Computed values

* VNi₂S₆ (space group C2/m): hybrid DFT (HSE06) (remark: doubtful: it includes the strain energy of another functional's geometry) heat of formation -0.49 eV per atom
* Hg3SeTe2 (space group I-4m2): DFT (r2SCAN) V/N 33.5 Å^3/atom